Hf4 N8 Zr3 in C2/m, No. 12, H as a dilute alloying solute by r²SCAN -> heat of solution of hydrogen on the nitrogen sublattice 1.95 eV, solution energy of H on the N site at saturation 2.01 eV, H_N defect relaxation volume ΔV_rel 0.4 Å3
HfTaN2 in Pbcm, dilute H solute by r²SCAN -> heat of solution of hydrogen on the nitrogen sublattice 0.77 eV, solution energy of H on the N site at saturation 0.93 eV, H_N defect relaxation volume ΔV_rel 0.1 Å3
N1 Nb3 in Pnma, No. 62, H as a dilute alloying solute by r²SCAN -> heat of solution of hydrogen on the nitrogen sublattice 0.62 eV, solution energy of H on the N site at saturation 1.23 eV, H_N defect relaxation volume ΔV_rel -1.6 Å3
Al1 N4 Ti3 in Pm-3m, No. 221, H as a dilute alloying solute by r²SCAN -> heat of solution of hydrogen on the nitrogen sublattice -0.60 eV, solution energy of H on the N site at saturation -0.22 eV, H_N defect relaxation volume ΔV_rel -1.0 Å3